Simulation summary

Calculations on Pt₂Ni₉Ge in I4/mmm, no. 139 (ordering with I4/mmm symmetry, 56% of pairs unlike) with DFT-r2SCAN yield a theoretical density of 11.78 g/cm^3, an average distance from each atom to its closest neighbor of 2.520 Å, a lattice parameter a of 5.098 Å and a c-axis length of 21.50 Å.
With DFT-HSE06, we obtain for LuNb₂Al₄ in I4/mmm, no. 139 (remark: without LO-TO splitting) a maximum zone-center phonon frequency (no LO-TO splitting) of 400 cm-1.
Calculations on TiNi₆Ge₆ in P6/mmm, no. 191 with PBEsol+DMFT yield a maximum dynamically screened moment of a d shell in the paramagnetic state of 0.423 Bohr magnetons, a maximum instantaneous local moment of a d shell of 1.651 Bohr magnetons and a quasiparticle mass enhancement of 1.337.
With HISS, we obtain for Kr in Fm-3m, no. 225 (under 4 GPa pressure) a strong-absorption edge at α = 10 × 10⁴ cm⁻¹ of 10.29 eV, an optical reflectivity at a wavelength of 589 nm of 4.811 %, a refractive index n (λ = 589 nm) of 1.562, an extinction coefficient at 589 nm of 0.000, a refractive index n (λ = 193 nm) of 1.662 and an extinction coefficient at 193 nm of 0.000. In experiments on Kr (solid, Fm-3m) at ambient pressure, the refractive index is 1.346 (at 546.1 nm, solid at the triple point).
With r²SCAN-L, we obtain for SnGeO₃ in R-3, no. 148 a hole effective mass mh* harmonically averaged over directions of 0.533 mₑ.
With DFT-r2SCAN, we obtain for Mg₃Ag₂P₂S in P4/mmm, no. 123 (under 16 GPa pressure) a volume strain εV of -13.38 %.
Calculations on Pb₂Zn₅S₇ in R3m, no. 160 with DFT-HSE06 yield an electron effective mass of 1.04 mₑ.
With MEAM (force field), we obtain for Pt₇Ni₅ in Pmm2, no. 25 a frequency of the lowest Γ-point optical mode (negative values denote imaginary frequencies) of 72.47 cm-1.
Calculations on InAl₂As₃ in Cm, no. 8 (Cm ordered phase) with DFT-HSE06 yield a theoretical density of 4.436 g/cm^3, an average distance from each atom to its closest neighbor of 2.478 Å, a lattice parameter a of 7.117 Å, a lattice constant b of 12.33 Å, a c-axis length of 7.120 Å and a conventional unit cell angle β of 109.4 °.
Calculations on O in I4/mmm, no. 139 with rev-vdW-DF2 yield a density of states N(E) averaged over approximately EF ± 0.2 eV of 0.406 states/eV per atom and an average vF of 5.362 10⁵ m/s.
With MS-B86bl, we obtain for V2GeO6 in C2/m (spins ferromagnetic) a density of states N(E) averaged over approximately EF ± 0.4 eV of 0.317 states/eV per atom, a spin polarisation near the Fermi level of 99.88 % and a largest on-site spin moment of 1.036 Bohr magnetons.
With DFT-HSE06, we obtain for Pb3Zn4Te7 in Cm an enthalpy of formation of -0.42 eV per atom.
Calculations on Ru₂Co₅Ni in I4/mmm, no. 139 with DFT (LDA) yield a density of states N(E) averaged over approximately EF ± 0.2 eV of 1.492 states/eV per atom, a spin polarisation near the Fermi level of 4.27 %, a largest on-site spin moment of 0.793 Bohr magnetons, an E_MCA (positive: easy axis, negative: easy plane) of 0.009 meV/atom, a magnetocrystalline anisotropy constant K (K > 0 for an easy axis) of 0.131 MJ/m³ and an orbital magnetic moment μL of the most magnetic species of 0.032 Bohr magnetons.
Calculations on BaLaFeSnO6 in Pc with DFT-HSE06 (remark: not the ground state) yield a magnetization M of 0.50 μ_B/atom.
Calculations on VGaO₂ in R-3m, no. 166 with PET-OMAD-S (machine-learned potential) yield a volume per atom of 10.7 Å^3/atom.
With LAK, we obtain for Y6Ga2CN in P4/mmm a density of states N(E) averaged over approximately EF ± 0.2 eV of 0.302 states/eV per atom.